Simulation summary

Within r2SCAN+rVV10, the band of the symmetric Rh-C stretch of CH bonded to two C and Rh (mixed with the skeletal bend at CH bonded to two C and Rh; 2 modes per cell) at the reacting site after the step RuCp2 → Ru(C5H5)* + C5H5* on pristine Rh(111) slab (cell covering 1.0 square nanometres) (remark: such values missed their lab check in r2SCAN+rVV10; the product may have lower forms) is found to have an intensity-weighted average harmonic wavenumber of 370 cm⁻¹ and a harmonic wavenumber ν̃ of the deuterated analogue (D instead of H) of 364 cm⁻¹.